[HSE06] trigonal Te (P3_121, #152), N_i defect (remark: an unsure finite-size correction; a lower state may be missing; unreliable, as a larger cell changes the relaxation energy greatly; this method missed its lab check on levels): relaxation energy (electron capture at charge 0) = 0.48 eV
[HSE06] wurtzite AlN, O_N–Zr_Al pair, charge -1, spin 1/2, about Cs symmetry, nucleus: O with 3 Al at 1.78 to 1.96 Å and 1 Zr at 2.11 Å, part of the defect, 2.11 Å from the atom with the most spin: isotropic ¹⁷O hyperfine coupling a = 5.86 MHz, axial ¹⁷O hyperfine coupling b (A∥ = a + 2b) = -1.67 MHz, net spin on the atom (in its Voronoi cell) = 0.009 electrons, net s spin on the atom (in its PAW sphere) = -0.001 electrons, net p spin on the atom (in its PAW sphere) = -0.001 electrons
[PBEsol] Mg substituting for Sc at the Σ11 (113)[1-10] symmetric tilt grain boundary in L12 Al3Sc, one solute atom per 1.11 nm² (remark: not checked against measurements): segregation energy from a substitutional site in bulk Al3Sc (negative if bound) (most stable site) = -0.66 eV
[PBEsol on HSE06 geometries] C (Fd-3m, #227), Si_C–V_C pair, charge +1, spin 1/2, about C2h symmetry, nucleus: C with 3 C at 1.51 to 1.53 Å and 1 Si at 2.00 Å, 2.7 Å from the atom with the most spin, mean of 4 alike: isotropic ¹³C hyperfine coupling a = 13.9 MHz, axial ¹³C hyperfine coupling b (A∥ = a + 2b) = 5.90 MHz, net spin on the atom (in its Voronoi cell) = 0.050 electrons
[r2SCAN with HSE06 band edges] anatase TiO2, In_Ti defect, dopant-favourable growth limit, (Δμ_In, Δμ_Ti) = (-2.98, -7.8) eV with respect to the elements (remark: not checked against measurements): formation energy with Fermi level at valence band top (charge +3) = 0.30 eV, formation energy with Fermi level at valence band top (charge +2) = 0.96 eV, formation energy with Fermi level at valence band top (charge +1) = 1.70 eV
[r2SCAN on HSE06 geometries] hexagonal BN, Al_B–B_N pair, at the measured lattice, charge -1, spin 1/2, about Cs symmetry, nucleus: N with 3 B at 1.42 to 1.53 Å, 2.62 Å from the atom with the most spin, mean of 2 alike: quadrupole coupling eQVzz/h of ¹⁴N = -0.78 MHz, net spin on the atom (in its Voronoi cell) = 0.025 electrons
[HSE06 on r2SCAN+rVV10 geometries] Si/Sn co-substituted Pca2₁ ZrO2 (Si on 3.12% of cation sites, Sn on 3.12% of cation sites), unstressed, one Zr30SiSnO64 SQS, uniform polarization inversion, polar → tetragonal → reversed polar (remark: not checked against measurements; the path passes a structure below both polar states): switching barrier = 8.2 meV per formula unit
[DD-PBE0 on HSE06 geometries] alpha-Al2O3, F_O–F_O pair, charge +1, spin 1/2, about C2 symmetry, nucleus: O with 4 Al at 1.86 to 2.03 Å, 1.86 Å from the atom with the most spin, mean of 2 alike (remark: this charge is never the stable one): isotropic ¹⁷O hyperfine coupling a = -62.9 MHz, axial ¹⁷O hyperfine coupling b (A∥ = a + 2b) = -4.28 MHz, quadrupole coupling eQVzz/h of ¹⁷O = 2.72 MHz, net spin on the atom (in its Voronoi cell) = 0.036 electrons
[B2GP-PLYP-D3(BJ)//ωB97X-D3(BJ)] gas-phase dissociative ionization e⁻ + La(NH2)(OiPr)2 → La(NH2)(OiPr)⁺ + OiPr + 2 e⁻ (remark: not checked against measurements): thermochemical threshold energy at 0 K = 9.55 eV
[HSE06] HfO2 (Pca2_1, #29), Mg_Hf–Sc_Hf pair, charge 0, spin 1/2, about C1 symmetry, nucleus: Hf with 7 O at 2.07 to 2.23 Å, 2.12 Å from the atom with the most spin (remark: a lower, rearranged state exists; the electron may be partly the host's own; the isotropic part lacks core polarization): principal ¹⁷⁷Hf hyperfine value (smallest in size) = -19.1 MHz, principal ¹⁷⁷Hf hyperfine value (middle in size) = -19.4 MHz, principal ¹⁷⁷Hf hyperfine value (largest in size) = -21.4 MHz
[r2SCAN + T-matrix and Boltzmann transport] ZnTe (F-43m), C on Zn's site, neutral, 1e20 defects/cm³ (remark: this method missed its lab check): mean phonon-defect scattering rate from the mass change alone (0.5 THz) = 0.015 ns⁻¹, mean phonon-defect scattering rate from the mass change alone (1 THz) = 0.35 ns⁻¹, mean phonon-defect scattering rate from the mass change alone (1.5 THz) = 3.9 ns⁻¹, mean phonon-defect scattering rate from the mass change alone (2 THz) = 19 ns⁻¹
[r2SCAN+rVV10] Mg_5 cluster on α-cristobalite SiO2(101) (2.4 OSiMe3/nm², 2.4 OH/nm²), minimum-energy configuration found, non-reacted with the surface (remark: this method missed its lab check; an atom lies within the surface; may include a change of the surface itself; includes the cost of raising sunken adatoms to the surface; rests on an intact structure that is metastable against reacting with the surface): binding energy per atom against isolated adatoms (positive if bound) = 0.40 eV